Compound & Symmetry & Case & Functional & Remark & Specific surface energy [J/m2] \\
\hline
(111) La6CSb2 surface & Fm-3m & thickness t = 11.5 Å & r²SCAN & - & 0.64 \\
(11-20) InCu2LaO4 surface & P-3m1 & thickness t = 7.2 Å & HSE06 & - & 0.53 \\
(110) SnAu surface & P4/mmm & thickness t = 9.7 Å & PET-OMat-S (machine-learned potential) & - & 0.39 \\
Hf3Ir3GaGe2 & P-62m & (10-10) surface, 22.5 Å film & r2SCAN+D3(BJ)-ATM & doubtful: it includes the strain energy of another functional's geometry & 2.82 \\
(110) Pd5Rh surface & P4/mmm & thickness t = 7.7 Å & HSE06 & doubtful: it includes the strain energy of another functional's geometry & 1.68 \\
(100) ordered Ga0.2Al0.8N surface & I-4 & thickness t = 3.5 Å & LDA & doubtful: it includes the strain energy of another functional's geometry & 3.69 \\
(100) Zr2Ti3C2N3 surface & C2/m & thickness t = 17.9 Å & vdW-DF-cx & doubtful: it includes the strain energy of another functional's geometry & 4.08 \\
TaMo2B2 & P4/mbm & (100) surface, 12.1 Å film & r²SCAN & - & 3.03 \\
(100) IrAsTe surface & P21/c & thickness t = 12.4 Å & PET-MAD-S 1.6 (machine-learned potential) & - & 0.78 \\
(100) Pb2U surface & Cmmm & thickness t = 6.7 Å & r²SCAN & doubtful: it includes the strain energy of another functional's geometry & 1.01 \\
(010) SnCaBa surface & Pnma & thickness t = 7.9 Å & GGA-PBEsol & - & 0.72 \\
CrRu3 & P63/mmc & (0001) surface, 8.4 Å film & GGA-PBEsol & - & 2.78 \\